Crystal; Symmetry; Case; Theory; Result
In6Se5S; Cm; -; PBE+D3(BJ); "a 16.70 angstrom; lattice parameter b 4.013 angstrom; length of lattice vector c 12.42 angstrom"
β-NaFeO2-type MgSiN2; -; (100) surface plane, 7.9 Å thin film; PET-OMAD-S (machine-learned potential); surface energy σ 1.94 J/m²
V3B4; Immm; (100) surface plane, 7.4 Å thin film; PBEsol; E_vac − E_F 4.63 eV
ordered Mg0.5Zn0.5Se; -; (11-20) film, thickness ~8 Å, O replacing the outermost Se atoms; GLLB-SC; theoretical minimum direct energy gap 4.296 eV